DFT results

DFT-LDA run on BaSr2Ti3O9 [P-3m1] (remark: doubtful: it includes the strain energy of another functional's geometry) finished: ΔHf = -3.51 eV per atom
GGA-PBEsol run on InAlB2N4 [R3m] finished: G_VRH = 49.39 GPa, polycrystalline Young's modulus (Hill) = 137.7 GPa, second-order elastic constant C11 = 253.7 GPa, second-order elastic constant C12 = 233.4 GPa, second-order elastic constant C13 = 101.4 GPa